hexagonal Rh3W in P63/mmc, #194 was studied in PET-OMAD-S (machine-learned potential), where its formation energy equals -0.3 eV per atom.
Within PET-MAD-S 1.6 (machine-learned potential), monoclinic Pb12S10TeSe in C2/m, #12 is found to have a volume of 28 Å³ per atom.
A (11-20)-oriented surface of trigonal Zn3SeTe2 in P3m1, #156 (film thickness 6.4 Å) was studied in DFT (r2SCAN), where its electron affinity equals 3.5 eV.
Within optB88-vdW, tetragonal NiCo2Fe3 in P4/mmm, #123 is found to have a density of states within about 0.4 eV of the Fermi level of 1.043 states/eV per atom, a spin polarisation near the Fermi level of -70.31 % and a largest spin moment on one atom of 2.740 μB.